Computed values

Formula, Symmetry, System, Theory, Remark, Result
CaAuInGa, C2/m, at 4.5 GPa, WC, -, density of states within about 0.2 eV of the Fermi level 0.303 states/eV per atom
WGe2, I4/mmm, (001) in-plane biaxial strain of -2%, OFR2, -, "density of states within about 0.2 eV of the Fermi level 0.285 states/eV per atom; mean Fermi velocity 4.827 10⁵ m/s; energy relative to the unstrained cell 18.06 meV/atom; mean in-plane stress, positive in tension -8.925 GPa"
Sr2CuZnO4, P4/mmm, -, PBEsol, -, density of states within about 0.2 eV of the Fermi level 0.084 states/eV per atom
HfZrAl, P63/mmc, -, BEEF-vdW, -, density of states within about 0.2 eV of the Fermi level 0.930 states/eV per atom
InSnSb, P63mc, uniaxial strain ε = +1.2% along [0001], r²SCAN+D3(BJ), -, "density of states within about 0.2 eV of the Fermi level 0.394 states/eV per atom; energy relative to the unstrained cell 0.570 meV/atom; uniaxial stress, positive in tension 0.507 GPa"
TaNi2Al, Fm-3m, on the lattice of HfNi2Al, optB88-vdW, -, density of states within about 0.2 eV of the Fermi level 0.618 states/eV per atom; mean Fermi velocity 3.434 10⁵ m/s; largest spin moment on one atom 0.000 μB
CrCu3, Pm-3m, -, PBEsol, not the ground state, density of states within about 0.2 eV of the Fermi level 0.626 states/eV per atom; mean Fermi velocity 3.896 10⁵ m/s; spin polarisation near the Fermi level -0.47 %; largest spin moment on one atom 3.340 μB
Ag2PbS2Te, Imm2, -, r2SCAN, -, density of states within about 0.2 eV of the Fermi level 0.080 states/eV per atom
C15 TaV2, -, "under uniaxial strain of -3% in the [110] direction, other dimensions fixed", HISS, -, "density of states within about 0.2 eV of the Fermi level 0.923 states/eV per atom; energy relative to the unstrained cell 10.11 meV/atom; uniaxial stress, positive in tension -8.278 GPa"
WC-type NbN, -, uniaxial strain ε = -1% along [11-20], AM05, -, "density of states within about 0.2 eV of the Fermi level 0.121 states/eV per atom; energy relative to the unstrained cell 1.707 meV/atom; uniaxial stress, positive in tension -5.390 GPa"
MgNi2AuN, P4/mmm, -, r2SCAN, -, "density of states within about 0.2 eV of the Fermi level 0.662 states/eV per atom; Drude plasma energy (mean over directions) 3.860 eV; Drude plasma energy (in the basal plane) 3.624 eV; Drude plasma energy (along c) 4.293 eV; resistivity times mean free path, ρλ (mean over directions) 11.47 10⁻¹⁶ Ω m²; resistivity times mean free path, ρλ (in the basal plane) 12.07 10⁻¹⁶ Ω m²"
Cu2SnSb, R3m, -, LDA, -, density of states within about 0.2 eV of the Fermi level 0.418 states/eV per atom; mean Fermi velocity 9.350 10⁵ m/s
TiRu3, Pm-3m, -, WC, -, density of states within about 0.2 eV of the Fermi level 1.175 states/eV per atom; mean Fermi velocity 4.299 10⁵ m/s
CdRuF6, R-3, -, r2SCAN, "doubtful: the run may have ended in a false, metastable or unconverged electronic or spin state", density of states within about 0.2 eV of the Fermi level 0.620 states/eV per atom; spin polarisation near the Fermi level -100 %
Mg2Sc2Ni, I4/mmm, -2% biaxial strain in the (001) plane, rSCAN, -, density of states within about 0.2 eV of the Fermi level 0.525 states/eV per atom
Pt4Au, I4/m, -, HSE06, doubtful: it relaxed to a cell whose proportions differ from the given one's by over 8%, density of states within about 0.2 eV of the Fermi level 0.577 states/eV per atom